Computed values

Formula; Symmetry; Theory; Mean atomic volume [A^3/atom]
rhombohedral ordered PbTe0.5S0.5; R-3m; PET-MAD-S 1.6 (machine-learned potential); 30.8